With r2SCAN+rVV10, we obtain for a surface Mo atom (bonded to 10 Mo, and to Mo and Cl of the adsorbate; level with the adsorbate-free surface's top heavy atom) beside intact adsorbed MoO2Cl2 on clean (110) surface of molybdenum (at a coverage of 0.89/nm²) (remark: partly dissociated, with a bond stretched by over 18%; at best metastable, as a reacted form is lower) a minimum Mo–Mo bond length of 2.63 Å, an upper end of the Mo–Mo bond-length range of 3.13 Å, a length of the Mo–Mo bond to the adsorbate of 2.39 Å and a molybdenum–chlorine bond distance to the adsorbate of 2.59 Å.